{"compound": "face-centered cubic Au", "system": "(111) slab, 14.5 Å thick film", "method": "PET-OMAD-S (machine-learned potential)", "specific surface energy [J/m²]": 0.95, "measured": "Au (fcc, Fm-3m): mean surface energy 1.4 J/m² (solid surface tension)"}
{"compound": "NiTiSi4", "space_group": "#123", "system": "(101) slab, 6.3 Å thick film", "method": "DFT (PBEsol)", "specific surface energy [J/m²]": 1.55}
{"compound": "AlBN2", "space_group": "#156", "system": "(11-20) slab, 10.0 Å thick film", "method": "DFT (PBEsol)", "specific surface energy [J/m²]": 1.03}
{"compound": "Ga4InAlAs6", "space_group": "#8", "system": "(010) slab, 18.2 Å thick film", "method": "PET-OMAD-S (machine-learned potential)", "specific surface energy [J/m²]": 0.61}
{"compound": "LaAuAl3", "space_group": "I4mm", "system": "(100) surface, 4.4 Å film", "method": "MACE-MPA-0 (machine-learned potential)", "specific surface energy [J/m²]": 1.10}
{"compound": "hcp Co", "space_group": "P63/mmc", "system": "(0001) surface, 10.1 Å film", "method": "SevenNet-0 (machine-learned potential)", "specific surface energy [J/m²]": 1.78, "measured": "Co (β (HCP), P63/mmc): mean surface energy 2.1 J/m²"}
{"compound": "wurtzite InSb", "space_group": "P63mc", "system": "(10-10) surface, 15.9 Å film", "method": "DFT (LDA)", "remark": "doubtful: it includes the strain energy of another functional's geometry", "specific surface energy [J/m²]": 0.44}
{"compound": "Hf4C3N", "space_group": "#166", "system": "(11-20) slab, 8.2 Å thick film", "method": "DFT (PBE)", "specific surface energy [J/m²]": 3.43}
{"compound": "GaCuBaP2", "space_group": "#119", "system": "(100) slab, 5.9 Å thick film", "method": "PET-OMAD-S (machine-learned potential)", "specific surface energy [J/m²]": 0.83}
{"compound": "face-centered cubic Sn", "system": "(001) slab, 9.5 Å thick film", "method": "DFT (LDA)", "specific surface energy [J/m²]": 0.47, "measured": "Sn (phase not stated): mean surface energy 0.685 J/m² (at high temperature, zero creep)"}
{"compound": "AlRu", "space_group": "#198", "system": "(001) slab, 9.5 Å thick film", "method": "DFT (LDA)", "specific surface energy [J/m²]": 2.51}
{"compound": "SnGeSb2Te5", "space_group": "#8", "system": "(010) slab, 9.2 Å thick film", "method": "DFT (r2SCAN)", "remark": "doubtful: it includes the strain energy of another functional's geometry", "specific surface energy [J/m²]": 0.22}